With transition-state theory on r2SCAN+rVV10, we obtain for the reaction Si-N + HF → Si-F + H-N of one molecule with one Si-N bond in amorphous SiCN:H with a hydrogen content of 39 at.% (simulation cell Si36N22C28H54) (at an individual 1.76 Å Si–N linkage chosen for a low-lying transition state, target Si bearing 1 H, 1 N and 2 C, departing N shared by 3 Si at 106° and 117° to that linkage) (remark: not checked against measurements; the glass is a bond-switching model; the highest of 2 saddles; rough, as the saddle's unstable mode wasn't resolved; no tunnelling or back reaction) a lg A at 900 °C (prefactor A in s⁻¹, incl. ZPVE contribution) of 12.5.